Simulation summary

- polar orthorhombic (Pca21) HfO2 with Ti on 6.25% of the cation sites, (001) film at -1% biaxial strain, one quasi-random Hf30Ti2O64 cell: r2SCAN (remark: not checked against measurements) unit-cell dimension a 5.190 angstrom, unit-cell parameter b 4.961 angstrom, cell parameter c 5.075 angstrom
- gas-phase reaction Hf(vinyl)(NMe2)3 → HfH(NMe2)3 + C2H2: PBE0-D3(BJ) (remark: not checked against measurements) enthalpy change of the reaction at 298 K 199.9 kJ/mol, entropy of reaction at 298 K and 1 bar 132 J/(mol K)